Within optB88-vdW//rev-vdW-DF2, the reaction RhF6(g) + 3/2 SiH4(g) → Rh(s) + 3/2 SiF4(g) + 3 H2(g) (remark: this method missed its lab check, putting depositions too far uphill) is found to have a ΔE_rxn (electronic) of -14.98 eV, a reaction free energy at 200 °C with each gas at 1 bar of -16.04 eV, a reaction free energy at 300 °C with each gas at 1 bar of -16.25 eV and a reaction free energy at 400 °C with each gas at 1 bar of -16.46 eV.
TaSi2(s) formation via TaI5(g) + 13/2 SiH3Cl(g) → TaSi2(s) + 5/4 SiI4(g) + 13/4 SiH2Cl2(g) + 13/2 H2(g) was studied in r2SCAN+rVV10//rev-vdW-DF2 (remark: this method missed its lab check, putting depositions too far uphill), where its ΔE_rxn (electronic) equals -1.97 eV, its reaction free energy at 200 °C with each gas at 1 bar equals -3.68 eV, its reaction free energy at 300 °C with each gas at 1 bar equals -3.99 eV and its reaction free energy at 400 °C with each gas at 1 bar equals -4.31 eV.
the reaction Ru(cod)(CO)3(g) + 8 O2(g) → Ru(s) + 8 CO2(g) + 3 CO(g) + 6 H2(g) (cod: 1,5-cyclooctadiene) was studied in optB88-vdW//rev-vdW-DF2 (remark: this method missed its lab check, putting depositions too far uphill), where its ΔE_rxn (electronic) equals -28.83 eV, its reaction free energy at 200 °C with each gas at 1 bar equals -34.80 eV, its reaction free energy at 300 °C with each gas at 1 bar equals -35.82 eV and its reaction free energy at 400 °C with each gas at 1 bar equals -36.85 eV.
Within r2SCAN+rVV10//rev-vdW-DF2, the reaction Cu(acac)2(g) + 7/2 [AlH(CH3)2]2(g) → CuAl(s) + Al(acac)(CH3)2(g) + AlH2(acac)(g) + 4 Al(CH3)3(g) + 5/2 H2(g) (acac: acetylacetonate) (remark: this method missed its lab check, putting depositions too far uphill) is found to have a ΔE_rxn (electronic) of -2.14 eV, a reaction free energy at 200 °C with each gas at 1 bar of -5.12 eV, a reaction free energy at 300 °C with each gas at 1 bar of -5.69 eV and a reaction free energy at 400 °C with each gas at 1 bar of -6.25 eV.
Within r2SCAN+rVV10//rev-vdW-DF2, the reaction Ni(dmap)2(g) + 2 SiH3Cl(g) → NiSi2(s) + 2 CH3N(CH3)CH2C(CH3)O(g) + 3 H2(g) + 2 HCl(g) (dmap: 1-dimethylamino-2-propoxide) (remark: this method missed its lab check, putting depositions too far uphill) is found to have a ΔE_rxn (electronic) of 1.54 eV, a reaction free energy at 200 °C with each gas at 1 bar of -1.76 eV, a reaction free energy at 300 °C with each gas at 1 bar of -2.36 eV and a reaction free energy at 400 °C with each gas at 1 bar of -2.96 eV.
the reaction 54 TiAl(s) + Ti(N(CH3)2)4(g) → 27 TiAl2(s) + 4 Ti2N(s) + 12 TiH2(s) + 8 TiC(s) was studied in optB88-vdW//rev-vdW-DF2 (remark: this method missed its lab check, putting depositions too far uphill), where its ΔE_rxn (electronic) equals -36.47 eV, its reaction free energy at 200 °C with each gas at 1 bar equals -34.77 eV, its reaction free energy at 300 °C with each gas at 1 bar equals -34.00 eV and its reaction free energy at 400 °C with each gas at 1 bar equals -33.28 eV.
the reaction 2 TiSi2(s) + TiF4(g) → 3 TiSi(s) + SiF4(g) was studied in optB88-vdW//rev-vdW-DF2 (remark: this method missed its lab check, putting depositions too far uphill), where its ΔE_rxn (electronic) equals -0.76 eV, its reaction free energy at 200 °C with each gas at 1 bar equals -0.55 eV, its reaction free energy at 300 °C with each gas at 1 bar equals -0.51 eV and its reaction free energy at 400 °C with each gas at 1 bar equals -0.48 eV.
the reaction 58 TiAl(s) + Ti(CH3CH(CH3)O)4(g) → 29 TiAl2(s) + 14 TiH2(s) + 12 TiC(s) + 4 TiO(s) was studied in rev-vdW-DF2 (remark: this method missed its lab check, putting depositions too far uphill), where its ΔE_rxn (electronic) equals -39.35 eV, its reaction free energy at 200 °C with each gas at 1 bar equals -37.63 eV, its reaction free energy at 300 °C with each gas at 1 bar equals -36.77 eV and its reaction free energy at 400 °C with each gas at 1 bar equals -35.95 eV.
the reaction MoOF4(g) + 3 CO(g) → Mo(s) + 2 CF2O(g) + CO2(g) was studied in RPBE//rev-vdW-DF2 (remark: this method missed its lab check, putting depositions too far uphill), where its ΔE_rxn (electronic) equals 1.11 eV, its reaction free energy at 200 °C with each gas at 1 bar equals 2.19 eV, its reaction free energy at 300 °C with each gas at 1 bar equals 2.38 eV and its reaction free energy at 400 °C with each gas at 1 bar equals 2.57 eV.
Within optB88-vdW//rev-vdW-DF2, the reaction 3 Al(CH3)3(g) + NiCl2(g) → NiAl(s) + 2 Al(CH3)2Cl(g) + 5 CH3(g) (remark: this method missed its lab check, putting depositions too far uphill) is found to have a ΔE_rxn (electronic) of 3.86 eV, a reaction free energy at 200 °C with each gas at 1 bar of 1.67 eV, a reaction free energy at 300 °C with each gas at 1 bar of 1.30 eV and a reaction free energy at 400 °C with each gas at 1 bar of 0.93 eV.
Within RPBE//rev-vdW-DF2, the reaction Ti(CH3CH(CH3)O)4(g) + 2 Al(N(CH3)2)3(g) → TiAl2(s) + 4 CH3CHCH2(g) + 2 CH3NCH2(g) + 4 HCN(g) + 4 CO(g) + 13 H2(g) (remark: this method missed its lab check, putting depositions too far uphill) is found to have a ΔE_rxn (electronic) of 21.52 eV, a reaction free energy at 200 °C with each gas at 1 bar of 1.42 eV, a reaction free energy at 300 °C with each gas at 1 bar of -2.00 eV and a reaction free energy at 400 °C with each gas at 1 bar of -5.44 eV.
the reaction 1/2 [Cu(iPr-amd)]2(g) + 3 AlH3(N(CH3)3)(g) → CuAl2(s) + AlH2(iPr-amd)(g) + 3 N(CH3)3(g) + 7/2 H2(g) (iPr-amd: N,N'-diisopropylacetamidinate) was studied in r2SCAN+rVV10//rev-vdW-DF2 (remark: this method missed its lab check, putting depositions too far uphill), where its ΔE_rxn (electronic) equals -1.63 eV, its reaction free energy at 200 °C with each gas at 1 bar equals -4.29 eV, its reaction free energy at 300 °C with each gas at 1 bar equals -4.80 eV and its reaction free energy at 400 °C with each gas at 1 bar equals -5.31 eV.
Within optB88-vdW//rev-vdW-DF2, the reaction Co(iPr-amd)2(g) + 2 SiH2Cl2(g) → CoSi2(s) + 2 CH3CCH(g) + 4 CH3CN(g) + C2H4(g) + 5 H2(g) + 4 HCl(g) (iPr-amd: N,N'-diisopropylacetamidinate) (remark: this method missed its lab check, putting depositions too far uphill) is found to have a ΔE_rxn (electronic) of 11.99 eV, a reaction free energy at 200 °C with each gas at 1 bar of 1.09 eV, a reaction free energy at 300 °C with each gas at 1 bar of -0.82 eV and a reaction free energy at 400 °C with each gas at 1 bar of -2.73 eV.
Within r2SCAN+rVV10//rev-vdW-DF2, the reaction MoCl5(g) + 2 SiCl4(g) + 13/2 H2(g) → MoSi2(s) + 13 HCl(g) (remark: this method missed its lab check, putting depositions too far uphill) is found to have a ΔE_rxn (electronic) of 5.58 eV, a reaction free energy at 200 °C with each gas at 1 bar of 3.03 eV, a reaction free energy at 300 °C with each gas at 1 bar of 2.50 eV and a reaction free energy at 400 °C with each gas at 1 bar of 1.97 eV.
the reaction 5 Mo(N(CH3)2)4(g) + 3 SiH4(g) → Mo5Si3(s) + 16 HN(CH3)2(g) + 4 CH3NCH2(g) was studied in optB88-vdW//rev-vdW-DF2 (remark: this method missed its lab check, putting depositions too far uphill), where its ΔE_rxn (electronic) equals -4.89 eV, its reaction free energy at 200 °C with each gas at 1 bar equals -13.06 eV, its reaction free energy at 300 °C with each gas at 1 bar equals -14.89 eV and its reaction free energy at 400 °C with each gas at 1 bar equals -16.69 eV.
Within RPBE//rev-vdW-DF2, the reaction IrCp(CO)2(g) + 5/6 O3(g) → Ir(s) + 5/6 CpH(g) + 17/6 CO(g) + 5/6 O2(g) (remark: this method missed its lab check, putting depositions too far uphill) is found to have a ΔE_rxn (electronic) of -0.78 eV, a reaction free energy at 200 °C with each gas at 1 bar of -2.83 eV, a reaction free energy at 300 °C with each gas at 1 bar of -3.23 eV and a reaction free energy at 400 °C with each gas at 1 bar of -3.61 eV.
the reaction TiCpCl3(g) + 12 Al(CH3)2Cl(g) → Al3Ti(s) + 6 Al(CH3)Cl2(g) + 3 AlCl(g) + 5/2 C2H2(g) + 18 CH3(g) was studied in rev-vdW-DF2 (remark: this method missed its lab check, putting depositions too far uphill), where its ΔE_rxn (electronic) equals 43.01 eV, its reaction free energy at 200 °C with each gas at 1 bar equals 30.48 eV, its reaction free energy at 300 °C with each gas at 1 bar equals 28.27 eV and its reaction free energy at 400 °C with each gas at 1 bar equals 26.08 eV.
the reaction 4 RuSi(s) + Ru(Me-amd)2(CO)2(g) → Si3N4(s) + SiO2(s) + 5 Ru(s) + 11/2 C(s) + 9/2 CH4(g) (Me-amd: N,N'-dimethylacetamidinate) was studied in optB88-vdW//rev-vdW-DF2 (remark: this method missed its lab check, putting depositions too far uphill), where its ΔE_rxn (electronic) equals -13.08 eV, its reaction free energy at 200 °C with each gas at 1 bar equals -14.37 eV, its reaction free energy at 300 °C with each gas at 1 bar equals -14.57 eV and its reaction free energy at 400 °C with each gas at 1 bar equals -14.76 eV.
Within optB88-vdW//rev-vdW-DF2, the net ALD reaction NbCl5(g) + 13/12 Si3H8(g) → NbSi2(s) + 13/3 H2(g) + 5/4 SiCl4(g) (remark: this method missed its lab check, putting depositions too far uphill) is found to have a ΔE_rxn (electronic) of -2.03 eV, a reaction free energy at 200 °C with each gas at 1 bar of -3.65 eV, a reaction free energy at 300 °C with each gas at 1 bar of -3.95 eV and a reaction free energy at 400 °C with each gas at 1 bar of -4.25 eV.
Within rev-vdW-DF2, the reaction 1/2 [Cu(Me-amd)]2(g) → Cu(s) + CH3CHNCH3(g) + HCN(g) + 1/2 H2(g) (Me-amd: N,N'-dimethylacetamidinate) (remark: this method missed its lab check, putting depositions too far uphill) is found to have a ΔE_rxn (electronic) of 1.43 eV, a reaction free energy at 200 °C with each gas at 1 bar of -0.33 eV, a reaction free energy at 300 °C with each gas at 1 bar of -0.64 eV and a reaction free energy at 400 °C with each gas at 1 bar of -0.95 eV.
the reaction 5 Al(C2H5)3(g) + TiI4(g) → TiAl(s) + 4 Al(C2H5)2I(g) + 7/2 C2H4(g) + 7/2 C2H6(g) was studied in r2SCAN+rVV10//rev-vdW-DF2 (remark: this method missed its lab check, putting depositions too far uphill), where its ΔE_rxn (electronic) equals -0.19 eV, its reaction free energy at 200 °C with each gas at 1 bar equals -3.40 eV, its reaction free energy at 300 °C with each gas at 1 bar equals -4.04 eV and its reaction free energy at 400 °C with each gas at 1 bar equals -4.66 eV.
the overall reaction Ni(PF3)4 (g) + SiH2Cl2 (g) → NiSi (s) + 4PF3 (g) + 2HCl (g) was studied in rev-vdW-DF2 (remark: this method missed its lab check, putting depositions too far uphill), where its ΔE_rxn (electronic) equals 2.29 eV, its reaction free energy at 200 °C with each gas at 1 bar equals -0.80 eV, its reaction free energy at 300 °C with each gas at 1 bar equals -1.38 eV and its reaction free energy at 400 °C with each gas at 1 bar equals -1.95 eV.
the reaction 2 Ni(CH2CHCH2)2(g) + 3 Al(CH3)3(g) → Ni2Al3(s) + 21/2 C2H2(g) + 13 H2(g) was studied in rev-vdW-DF2 (remark: this method missed its lab check, putting depositions too far uphill), where its ΔE_rxn (electronic) equals 23.51 eV, its reaction free energy at 200 °C with each gas at 1 bar equals 9.62 eV, its reaction free energy at 300 °C with each gas at 1 bar equals 7.32 eV and its reaction free energy at 400 °C with each gas at 1 bar equals 4.98 eV.
Within optB88-vdW//rev-vdW-DF2, the reaction 10 Al3Ti(s) + Ti(N(CH3)2)3Cp(g) → 3 AlN(s) + 11 TiC(s) + 27 Al(s) + 23/2 H2(g) (remark: this method missed its lab check, putting depositions too far uphill) is found to have a ΔE_rxn (electronic) of -10.56 eV, a reaction free energy at 200 °C with each gas at 1 bar of -19.16 eV, a reaction free energy at 300 °C with each gas at 1 bar of -20.39 eV and a reaction free energy at 400 °C with each gas at 1 bar of -21.63 eV.